{"formula": "pristine (110) facet of Mo", "case": "ordered monolayer of the carboxylic acid C5H10O2 (R-COOH → RCOO* + ½ H2, R = butyl), 4.09 × 10¹⁴ molecules/cm², 2 per cell", "xc": "r²SCAN+rVV10 on rev-vdW-DF2 geometries", "remark": "not checked against measurements; a carboxylate has bent over, and binds through its carbon too", "SAM formation energy per molecule vs the unfunctionalized surface and gas-phase precursor (negative if exothermic) [eV]": -2.70}
{"formula": "pristine (111) facet of Cu", "case": "ordered monolayer of the carboxylic acid C7H5F9O2 (R-COOH → RCOO* + ½ H2, R = 1H,1H,2H,2H-perfluorohexyl), 3.04 × 10¹⁴ molecules/cm², 1 per cell", "xc": "optB88-vdW on rev-vdW-DF2 geometries", "remark": "not checked against measurements", "SAM formation energy per molecule vs the unfunctionalized surface and gas-phase precursor (negative if exothermic) [eV]": -1.36}
{"formula": "bare monoclinic WO3(001)", "case": "ordered monolayer of the phosphonic acid C10H6F17O3P (R-PO(OH)2 → RPO3H* + H*, R = 1H,1H,2H,2H-perfluorodecyl, H* on a surface anion), 3.69 molecules per nm², 2 per cell", "xc": "optB88-vdW on rev-vdW-DF2 geometries", "remark": "not checked against measurements; protons moved, so the layer isn't quite the equation's product", "SAM formation energy per molecule vs the unfunctionalized surface and gas-phase precursor (negative if exothermic) [eV]": -3.26}
{"formula": "clean alpha-Al2O3 (0001)", "case": "ordered monolayer of the thiol C11H24S (R-SH → RS* + H*, R = undecyl, H* on a surface anion), 2.56 × 10¹⁴ molecules/cm², 1 per cell", "xc": "rev-vdW-DF2", "remark": "not checked against measurements", "SAM formation energy per molecule vs the unfunctionalized surface and gas-phase precursor (negative if exothermic) [eV]": -2.30, "area-normalised energy of reaction between the uncoated substrate and the vapour (negative when exothermic) [eV/nm²]": -5.9}